Simulation summary

| Crystal | Space group | Case | Method | Remark | Result |
|---|---|---|---|---|---|
| SrS<sub>2</sub>O<sub>6</sub> | R3, rhombohedral | free-standing 2D crystal, 2 monolayers | rVV10 | - | electron affinity χ 3.0 eV |
| ScNi<sub>2</sub>Cu<sub>4</sub>(101) slab | I4/mmm, tetragonal | 7.4 Å thick film | HSE06 hybrid DFT | doubtful: it includes the strain energy of another functional's geometry | surface formation energy 1.6 J/m^2 |
| ZrCuGaSe<sub>3</sub> | Cmcm, orthorhombic | - | MS1 | doubtful | electron band mass 0.59 m0 |
| ZrTi<sub>2</sub>GeO<sub>8</sub> | C222, orthorhombic | - | r2SCAN+D3(BJ) | - | calculated largest gap near E<sub>F</sub> 2.820 eV; calculated HOMO-LUMO energy gap ΔE<sub>HL</sub> 2.820 eV |
| Y<sub>3</sub>Ru<sub>2</sub>Ni | P4/mmm, tetragonal | neutral V<sub>Ru</sub> center, 24-atom supercell | DFT (PBEsol) | - | electronic density of states near the Fermi level (within about 0.4 eV) 0.509 states/eV per atom |
| Zn3Cd3SeSTe4 | Cm | - | r2SCAN meta-GGA | - | formation energy per atom -0.6 eV/atom |
| BaAg3Sb2 | C2/m | (100) surface, 7.9 Å film | HISS | - | WF 3.5 eV |
| Pd<sub>2</sub>NiAu(11-20) slab | R-3m, rhombohedral | 9.6 Å thick film | r2SCAN meta-GGA | doubtful | spin polarization ratio near the Fermi energy -50.66 % |
| Cu<sub>8</sub>Al | - | thin (100)-oriented layer, approx. thickness: 8 Å, orientation: {110} (parent cubic basis), substitution: Ni for outermost Cu | DFT (PBEsol) | - | WF 4.7 eV |
| Zn2SiO4 | I-42d | Sc substituting for Zn, 1 in 8 | PET-OMAD-S (machine-learned potential) | - | substitution energy E<sub>sub</sub> -3.1 eV |
| TiPdZnAl(110) slab | F-43m, cubic | 4.4 Å thick film | HSE06 hybrid DFT | - | electronic density of states near the Fermi level (within about 0.2 eV) 0.774 states/eV per atom |
| Mn3Ge2 | R-3m | - | PET-OMat-S (machine-learned potential) | without LO-TO splitting | top zone-centre optical mode 302 1/cm |